Crystal, System, Method, Remark, Result
gaseous FeMe⁺, cation of: methyliron, ωB97M-V//ωB97X-D3(BJ), -, ground-state multiplicity 5
Cr3Si-type V3As, r2SCAN structure, r2SCAN + Boltzmann transport with a constant relaxation time, this method missed its lab check on Hall coefficients for a constant mean free path, initial slope dρ_H/dB of the ordinary Hall resistivity at 295 K (negative if electron-like) 5.90 ×10⁻¹⁰ m³/C